Simulation summary

Zr2MoIn [Fm-3m, #225] by DFT (r2SCAN) → modulus of rigidity 37 GPa, Young modulus 101 GPa
K2MoF5 [C2/c, #15] by r2SCAN+U → modulus of rigidity 14 GPa, Young modulus 38 GPa
BeGeSbP [Cc, #9] by DFT (r2SCAN) → modulus of rigidity 54 GPa, Young modulus 130 GPa
Sr5Nb4O15 [P-3c1, #165] by DFT (r2SCAN) → modulus of rigidity 67 GPa, Young modulus 171 GPa
Sc4SnS2 [R-3m, #166] by DFT (r2SCAN) → modulus of rigidity 42 GPa, Young modulus 107 GPa
ZnIn2GeN4 [Pc, #7] by DFT (r2SCAN) → modulus of rigidity 74 GPa, Young modulus 193 GPa
La4Ti3O12 [R-3, #148] by r2SCAN+rVV10 → modulus of rigidity 82 GPa, Young modulus 212 GPa
V5S8 [C2/m] by DFT (r2SCAN) → modulus of rigidity 51 GPa, Young modulus 124 GPa
Li2US3 [C2/m, #12] by DFT (r2SCAN) → modulus of rigidity 24 GPa, Young modulus 60 GPa
Ti2ON2 [P1] by r2SCAN+rVV10 → modulus of rigidity 116 GPa, Young modulus 299 GPa
Zr2CuGeSi3 [Cmcm, #63] by DFT (r2SCAN) → modulus of rigidity 93 GPa, Young modulus 227 GPa
Sr3Sn5 [Cmcm, #63] by DFT (r2SCAN) → modulus of rigidity 21 GPa, Young modulus 52 GPa